| compound | system | functional | remark | Bader charge of the attacked In [e] | Bader charge of the leaving O [e] | Bader charge of the molecule's O [e] | Bader charge of the transferred H [e] |
|---|---|---|---|---|---|---|---|
| non-crystalline In₂O₃ | reaction In-O + CH3OH → In-OCH3 + H-O of one molecule with one In-O bond, at a 2.19 Å In–O bond taken as representative, attacked In coordinated to 6 O, leaving O to 4 In at angles of 97°, 98° and 99° to the bond, FS | r²SCAN+rVV10 | a learned potential made the glass; other bonds change too; the molecule splits at another bond first; the attacked bond doesn't fully break | 1.92 | -1.32 | -1.25 | 0.66 |